GFN1-xTB (tight binding) predicts that Si₄Sn₃Ge (Pm, no. 6) has a modulus of rigidity (Hill average) of 21.29 GPa, a polycrystalline Young's modulus (Hill) of 57.75 GPa, a maximum zone-centre phonon frequency ω_max of the modelled cell of 491.5 cm⁻¹ and a mixing energy relative to SiGe and SiSn in the Pm structure of -73.18 meV/atom. MACE-MPA-0 (machine-learned potential) predicts that LaNaO₂ (I4₁/amd, no. 141) has a modulus of rigidity (Hill average) of 40.26 GPa, a polycrystalline Young's modulus (Hill) of 104.5 GPa, an elastic tensor component C11 of 157.4 GPa, an elastic tensor component C12 of 82.93 GPa, an elastic tensor component C13 of 61.20 GPa and an elastic tensor component C33 of 91.81 GPa. PBEsol gives GaAl₃Sb₄ (P4̄3m, no. 215) a modulus of rigidity (Hill average) of 29.29 GPa, a polycrystalline Young's modulus (Hill) of 74.30 GPa, a mixing energy relative to GaSb and AlSb in the F4̄3m structure of 3.158 meV/atom, a VRH Poisson's ratio of 0.268, a Vickers hardness (empirical model) of 4.423 GPa and an isotropic aggregate VP of 4.513 km/s. MACE-MPA-0+D3(BJ) (machine-learned potential) gives SnHfS₂Se₂ (P2/m, no. 10) a modulus of rigidity (Hill average) of 21.90 GPa, a polycrystalline Young's modulus (Hill) of 54.62 GPa and a VRH Poisson's ratio of 0.247. SevenNet-l3i5 (machine-learned potential) gives Y3TiO6 (R3) a modulus of rigidity (Hill average) of 43.68 GPa, a polycrystalline Young's modulus (Hill) of 118.5 GPa, a maximum zone-centre phonon frequency ω_max of the modelled cell of 519.0 cm⁻¹, a mixing energy relative to Y₂O₃ and Ti₂O₃ in the R3̄c structure of 77.03 meV/atom, a VRH Poisson's ratio of 0.356 and an isotropic aggregate VP of 6.299 km/s. PBEsol gives Al₂GaScO₆ (R3, no. 146) a modulus of rigidity (Hill average) of 109.7 GPa, a polycrystalline Young's modulus (Hill) of 280.4 GPa, a maximum zone-centre phonon frequency ω_max of the modelled cell of 698.0 cm⁻¹, a mixing energy relative to ScAlO₃ and GaAlO₃ in the R3c structure of 16.66 meV/atom, a VRH Poisson's ratio of 0.278 and an isotropic aggregate VP of 8.777 km/s. PET-MAD-S 1.6 (machine-learned potential) predicts that In₂Sc₃N₅ (C2/m, no. 12) has a modulus of rigidity (Hill average) of 124.8 GPa and a polycrystalline Young's modulus (Hill) of 307.4 GPa. PET-MAD-S 1.6+D3(BJ) (machine-learned potential) gives Zn₂Cd₄Te₃S₃ (C2, no. 5) a modulus of rigidity (Hill average) of 17.55 GPa, a polycrystalline Young's modulus (Hill) of 47.33 GPa, a maximum zone-centre phonon frequency ω_max of the modelled cell of 283.1 cm⁻¹, a mixing energy relative to Cd₂ZnTe₃ and Cd₂ZnS₃ in the C2 structure of 45.92 meV/atom, a VRH Poisson's ratio of 0.348 and an isotropic aggregate VP of 3.748 km/s.